Simulation summary

Within r2SCAN, the (100) surface of Al2GaCu8 (space group P-1) (10.6 Å thick) is found to have a computed band gap of 0.00 eV.
Co_Ag in AgNCO (space group P2_1/m) (substitution level 1/8) was studied in r2SCAN, where its net spin moment of the cell equals 2 μB and its largest spin moment on one atom equals 1.815 μB.
ZnNiBa2 (space group R3m) was studied in HSE06, where its computed band gap equals 0.00 eV.
Within r2SCAN, RhAg5Ir8 (space group Amm2) is found to have a mean distance from Ag to its 12 nearest neighbours of 2.848 Å.
Within N12, P substituting for S in Co2AgS4 (space group I41/amd) (1 in 16) is found to have a density of states within about 0.4 eV of the Fermi level of 0.492 states/eV per atom.
Sn2Ir2Ca (space group P4/nmm) was studied in PBEsol, where its formation energy equals -0.43 eV per atom.
Within r2SCAN, Co4Sb4TeS3 (space group P1) is found to have a formation energy of -0.29 eV per atom.
S substituting for Te in Na3TeF (space group Pm-3m) (1 in 8) was studied in PBEsol+D3 (remark: doubtful: it includes the strain energy of another functional's geometry), where its substitution energy equals -0.34 eV.